Within r2SCAN+rVV10, the reaction [C6H7N]* + HfCl4 → [C6H7N]·HfCl4 at a full inhibitor layer of aniline (bound by aniline → aniline*; 3.3 per nm²), less one molecule per cell, on amorphous HfO2 with 6.7 F per nm² (1.19 nm² cell) (remark: one patch of a glass that a learned potential made; the slab has a lower form) is found to have a shorter forming-or-breaking Hf-N distance at the TS of 2.92 Å and a reacting Hf-N distance at the transition state (longer of two) of 3.29 Å.